DFT results

| Formula | Space group | System | Method | Remark | Result |
|---|---|---|---|---|---|
| single gas-phase pair of neutral Ni and Pt atoms | - | positive sign corresponds to δ+ on Pt, lowest electronic state obtained | scalar-relativistic r2SCAN | - | electric dipole moment at an internuclear distance of 0.35 Å 0.78 D; electric dipole moment at an internuclear distance of 0.4 Å 2.12 D; electric dipole moment at an internuclear distance of 0.45 Å 2.89 D; electric dipole moment at an internuclear distance of 0.5 Å 3.14 D; electric dipole moment at an internuclear distance of 0.6 Å 1.70 D; electric dipole moment at an internuclear distance of 0.7 Å 1.85 D |
| cubic zinc-blende AlN with 41.7% of the cations substituted by Cr | - | fully relaxed, single Al28Cr20N48 SQS | DFT (LDA) | not checked against measurements; an electronic state is unsure; a structure has almost no gap, so the k-mesh may be too coarse | total energy difference with respect to the wurtzite phase -28.8 meV per formula unit |
| Al3Sc | Pm-3m | free-standing 0.71 nm thick (111) film, 3 atomic layers, with 3.5 N atoms/nm² adsorbed in an ordered layer on the top face, 300 K, current along [10-1] | PBEsol on rescaled r2SCAN geometries | not checked against measurements | ballistic conductance per unit width 3.78 G₀/nm; conductance per unit cross-section in the ballistic limit 0.415 ×10¹⁵ S/m²; per-area ballistic conductance ratio (G/A)/(G/A)_bulk 0.720; CRTA conductivity divided by the bulk value at identical τ 0.314; ballistic conductance normalized to the clean-film value in the same crystallographic direction 1.25 |
| PtSi | Pnma | Ni on Pt's site | PBEsol + defect scattering theory | not checked against measurements; the crystal distorts easily, so it may depend on the cell; spin-orbit coupling would change it | isotropic average of the dilute-limit defect resistivity per at.% 4.61 μΩ cm per at.%; a-axis residual resistivity per atomic percent in the dilute limit 4.75 μΩ cm per at.%; residual resistivity increase per at.% of defects along [010], dilute limit 3.33 μΩ cm per at.%; Δρ_0,c per at.% in the dilute limit 5.75 μΩ cm per at.% |
| gas-phase dissociation Zn(OH)(dmap) → Zn(OH) + dmap | - | dmap: 1-dimethylamino-2-propoxo | ωB97M-V//ωB97X-D3(BJ) | not checked against measurements | bond dissociation energy at 0 K 4.24 eV |
| 7 at.% F-doped silica glass (SiOF) modeled as Si36F8O68 | - | one NO molecule, at the limiting constriction of one model cell, a ring with 7 Si and 7 O, centered 2.09 Å from the closest atom of the gas-free glass, tightest contact O–O at 2.61 Å | r2SCAN+rVV10 | not checked against measurements; the glass is a bond-switching model; the search can miss sites where the gas takes an electron or reacts | energy barrier for permeation from the gas phase to the highest saddle point on the most favourable path through the glass 0.38 eV; activation energy for diffusion, from the most stable site to the top of the easiest path through the glass 0.65 eV; zero-point contribution to the permeation barrier 0.05 eV |
| the reaction (EtCp)* + O* → cyclo[C(CHCH3)CHCHCHCH]* + OH* on Rh(111) | - | - | optB88-vdW//rev-vdW-DF2 | not checked against measurements | surface reaction energy ΔE, each adsorbate in its own cell -0.14 eV |
| vacant O site near the boundary between non-crystalline Y2O3 and non-crystalline SiO2 | - | 1.3 Å into the amorphous Y2O3 from interface 1, total charge +1, reaction: H in the O vacancy → the vacancy + H on a nearby anion | DFT-HSE06 | one path at one site in one model; not checked against measurements | E_a,fwd 2.73 eV; reverse activation energy 0.13 eV; reaction energy, ΔE 2.60 eV |
| NO adsorption on AlN(0001) covered by NH2 on 0.75 and NH3 on 0.25 of the top Al atoms | - | intact molecule, surface coverage 1.00 nm^-2 | r2SCAN+rVV10 | not checked against measurements; the slab has an unscreened polarization field | adsorbate binding energy E_b (more negative = stronger binding) -0.24 eV |
| acetylacetonate release MoO2(acac)* → MoO2* + acac* on molybdenum (321) | - | acac: acetylacetonate | harmonic transition-state theory on rev-vdW-DF2 | this method missed its lab check on barriers; a lower path, on which other bonds change too, may exist; a much lower path may exist | log10 of the forward rate coefficient in s⁻¹ at 200 °C -5.8; log10 of the forward rate coefficient in s⁻¹ at 300 °C -2.2; log10 of the forward rate coefficient in s⁻¹ at 400 °C 0.3; log10 k_b (s⁻¹ per site, unit coverages) at 300 °C -9.2 |
| Si* on Si-terminated Mo5Si3(110) | - | slab cell with a surface area of 1.01 nm² | optB88-vdW//rev-vdW-DF2 | not checked against measurements; at best metastable in rev-vdW-DF2; lies above a mixture of thinner and denser layers in rev-vdW-DF2 | mean reaction energy per adsorbate for forming the adlayer from SiH4(g) and H2(g), at 15.9 nm⁻² 0.03 eV |
| NiSi | Pnma | indium diffusing by the vacancy mechanism, substitutional on the Si site, paired with a Si vacancy, b < a < c setting | DFT-r2SCAN | - | Bader charge on In at the saddle point 0.61 e; μ(In) at the transition state 0.0 μB; defect relaxation volume in the saddle-point configuration 8.1 Å³; minimum In-Ni distance at the transition state 2.43 Å; minimum In-Si distance at the transition state 2.70 Å |
| gaseous HfCl4(PMe3) | - | name: tetrachloro(trimethylphosphine)hafnium | binary-encounter-Bethe (BEB) theory on Hartree-Fock orbitals with an ωB97M-V threshold | not checked against measurements; Hartree-Fock's electronic state may differ from DFT's | peak electron-impact TICS 27.1 Å²; electron energy at the peak of the ionisation cross section 72 eV |
| single gas-phase pair of neutral Be and Os atoms | - | most stable electronic state found, E = 0 for the dissociated atoms | scalar-relativistic MP2 | not checked against measurements | interaction energy ΔE_int at 0.45 Å 658.7 eV; interaction energy ΔE_int at 0.5 Å 479.4 eV; interaction energy ΔE_int at 0.6 Å 268.3 eV |
| silicon (100)-(2×1) surface passivated with one NH2 and one H per dimer, NH2 groups in a line on one side of the dimer row | - | reaction N-H* + SiH2Cl2 → N-SiH2Cl* + HCl (first ligand exchange), in-plane supercell area 1.18 nm² | rev-vdW-DF2//r2SCAN+rVV10 | r2SCAN+rVV10 missed its lab check on barriers; a barrierless path may exist; a lower path may exist; the saddle covers only part of the step | reaction barrier starting from an intermediate, E_act 0.22 eV; energy of the transition state above the separated reactants -0.19 eV; overall activation energy, largest rise from any state to a later one, with desorption included 0.51 eV |
| Cu2O(100) model of the Cu native oxide, with 5.6 bridging OH sites per nm² | - | bis(ethylcyclopentadienyl)ruthenium adsorbed on a full inhibitor layer of acetylacetone (enol) (bound by Hacac + OH* → C5H7O2* + H2O; 2.8 per nm²), less one molecule per cell,, in-plane cell area 1.43 nm² | transition-state theory on HSE06-D3(BJ)//r2SCAN+rVV10 | not checked against measurements; with estimated vibrations | molecular desorption activation energy from the local Arrhenius slope at 250 °C 0.93 eV; decadic logarithm of the molecular desorption rate constant in s⁻¹ at 150 °C 7.2; decadic logarithm of the molecular desorption rate constant in s⁻¹ at 250 °C 9.3; decadic logarithm of the molecular desorption rate constant in s⁻¹ at 350 °C 10.7 |
| β-Si3N4(0001) with 6.0 OH and 6.0 NH per nm² | - | reaction N-H* + HfCl4 → N-HfCl3* + HCl, 1.50 nm² cell | r2SCAN+rVV10 | other bonds change too; the slab has a lower form | Bader charge on the reacting N atom in the transition state -2.16 e; Bader charge on the reacting H atom in the transition state 0.40 e; Bader charge on the reacting Hf atom in the transition state 2.56 e; Bader charge on the reacting Cl atom in the transition state -0.51 e |
| TiAl | P4/mmm | diffusion of interstitial sulfur | DFT-r2SCAN | not checked against measurements; run without spin, though r2SCAN would give the crystal moments | classical energy barrier to three-dimensional migration (no ZPE) 2.00 eV; 3D migration energy barrier E_m with zero-point correction 1.97 eV |
| ZrMoSi | Pnma | r2SCAN structure, axes b < a < c | r2SCAN + Boltzmann transport with a constant mean free path | this method missed its lab check; the bands' parts of the mean Hall coefficient nearly cancel, so unequal scattering could change even its sign | Hall carrier density at 295 K from the absolute value of the average Hall coefficient 6.13 ×10²² cm⁻³; μ_Hall/ℓ (T = 295 K, MFP ℓ in nm) 0.473 cm²/Vs |
| a-Al2O3 (7.2 OH/nm²) | - | reaction Mo(CO)6 → Mo(CO)5* + CO at a full inhibitor layer of CF3COOH (bound by CF3COOH + OH* → C2O2F3* + H2O; 3.6 per nm²), less one molecule per cell,, in-plane cell area 1.11 nm² | HSE06-D3(BJ)//r2SCAN+rVV10 | not checked against measurements; one patch of a glass that a learned potential made; the slab has a lower form | saddle-point energy relative to the isolated reactants 0.71 eV; barrier height measured from the adsorbed state 1.66 eV; E(adsorbed products) − E(separated reactants) 0.41 eV; overall energy change of reaction from isolated reactants to isolated products 0.55 eV |
| CCHCHCCHCC on Ru(10-15) | - | - | rev-vdW-DF2 | - | net Bader charge of the adsorbate -1.58 e; work function change upon adsorption at one adsorbate per 1.35 nm² -0.33 eV; largest harmonic frequency of the adsorbed species 3028 1/cm |
| non-crystalline In–Ga–Zn oxide with [In]:[Ga]:[Zn] = 3:1:1 | - | Ga atom (bonded to 4 O; to 5 O without the defect; 2.01 Å from the defect) at an O vacancy (charge +2; the missing O was bonded to 1 In and 2 Ga; nearest metals Ga at 2.0 Å, In at 2.1 Å, Ga at 2.3 Å, Zn at 2.7 Å and In at 3.4 Å) | HSE06 on r2SCAN geometries | such values missed their lab check; a learned potential made the glass | C_Q (e²qQ/h) of ⁷¹Ga 28.5 MHz |
| vacant O site near the boundary between non-crystalline ZrO2 and non-crystalline Al2O3 | - | distance to interface 2 = 1.7 Å, in a-ZrO2, nearest neighbors 1 × Al, 2 × Zr | DFT-r2SCAN | one site in one model; shallow levels aren't counted; a nearby site is lower; a lower state of another sort isn't counted; includes a wider rearrangement of the stack; the carrier is trapped on other atoms nearby; a lower structure may be missing | stable defect charge at E_F − E_V = 0, with E_V that of a-ZrO2 2 e; stable charge state with the Fermi level at the conduction band minimum of a-ZrO2 1 e |
| gas-phase DEA reaction RuCl3Br + e⁻ → RuCl3 + Br⁻ | - | - | ωB97M-V//ωB97X-D3(BJ) | not checked against measurements; a ground state's spin is unsure | thermochemical threshold at 0 K -1.41 eV |
| a-In-Zn-O (cation ratio In:Zn = 1:3) | - | Zn atom (bonded to 4 O; 2.39 Å from the defect) at interstitial H (charge -1; as a hydroxyl; nearest metals Zn at 2.3 Å, Zn at 2.3 Å, Zn at 2.4 Å, Zn at 2.5 Å and Zn at 2.7 Å) | HSE06 on r2SCAN geometries | such values missed their lab check; a learned potential made the glass; it may ionize in a larger cell; metals trap two of the electrons, and in HSE06 such forms are almost never as stable as charge +1; includes a lasting rearrangement of the glass | ⁶⁷Zn NQCC (C_Q) 15.6 MHz |
| cubic Y2O3 | Ia-3 | interstitial B | DFT-r2SCAN | this charge state isn't settled | nearest-neighbour B–O distance, charge state +3 1.38 Å; nearest-neighbour B–O distance, charge state +2 1.37 Å; nearest-neighbour B–O distance, charge state +1 1.41 Å |
| breithauptite (NiSb) | P63/mmc | r2SCAN structure | r2SCAN + SOC | - | ballistic-limit conductance per cross-sectional area, current crossing the (0001) plane 0.772 ×10¹⁵ S/m²; ballistic-limit conductance per cross-sectional area, current crossing the (10-10) plane 0.748 ×10¹⁵ S/m²; ballistic-limit conductance per cross-sectional area, current crossing the (11-20) plane 0.751 ×10¹⁵ S/m²; ballistic-limit conductance per cross-sectional area, current crossing the (10-11) plane 0.726 ×10¹⁵ S/m² |
| hydroxylated monoclinic ZrO2(-111), with 4.5 bridging OH per nm² | - | surface Zr atom (bonded to 6 O; 1.4 Å below the adsorbate-free surface's top heavy atom) beside intact adsorbed SiMe3(NMe2), coverage 0.75 per nm² | HSE06 ΔSCF on r2SCAN+rVV10 geometries | its lab check passed, but had no case like this; a bond of the surface opens; less sure for a transition metal in a compound | XPS chemical shift of Zr 3d5/2 from the substrate component 0.32 eV |
| RhSi | Pnma | at stoichiometry | PBEsol + transition-state theory with r2SCAN vibrations | the same calculation in r2SCAN missed its lab check on diffusion in compounds; a lower path may exist | E_a of Si net-transport diffusivity (not tracer) at 300 °C, ∥ c 3.46 eV; log10 of the mass-transport (non-tracer) diffusion coefficient of Si along the c axis in cm²/s at 100 °C -46.7; log10 of the mass-transport (non-tracer) diffusion coefficient of Si along the c axis in cm²/s at 300 °C -30.4; log10 of the mass-transport (non-tracer) diffusion coefficient of Si along the c axis in cm²/s at 400 °C -25.9 |
| TaN | P-6m2 | O trapped at a vacancy of N | RPBE on rescaled r2SCAN geometries | not checked against measurements | common logarithm of the vacancy content per matrix atom that puts half of the O in O–vacancy complexes at 100 °C -73.5; common logarithm of the vacancy content per matrix atom that puts half of the O in O–vacancy complexes at 400 °C -41.1; common logarithm of the vacancy content per matrix atom that puts half of the O in O–vacancy complexes at 800 °C -26.0 |
| SiF2N(CH3)2(ads) → SiFN(CH3)2(ads) + F(ads) on Si-terminated CoSi2(111) | - | - | harmonic transition-state theory on optB88-vdW//rev-vdW-DF2 | the same calculation in rev-vdW-DF2 missed its lab check on barriers | log10 of the forward rate coefficient in s⁻¹ at 200 °C 3.3; log10 of the forward rate coefficient in s⁻¹ at 300 °C 5.0; log10 of the forward rate coefficient in s⁻¹ at 400 °C 6.2; log10 k_b (s⁻¹ per site, unit coverages) at 300 °C 11.4 |
| non-crystalline In–Ga–Zn oxide with [In]:[Ga]:[Zn] = 2:1:1 | - | O atom (bonded to 2 In, 1 Ga and 1 Zn; 3.51 Å from the defect) at an O vacancy (charge 0; the missing O was bonded to 3 In and 1 Zn; nearest metals Zn at 1.7 Å, In at 2.1 Å, In at 2.1 Å, In at 2.6 Å and In at 3.5 Å) | DFT-r2SCAN | not checked against measurements; a learned potential made the glass; with the core hole its sign may differ | O 1s BE shift (initial state only) vs. mean O BE of the defect-free film 0.56 eV; initial-state contribution to the O 1s binding energy shift, referenced to the same atom with no defect present -0.17 eV |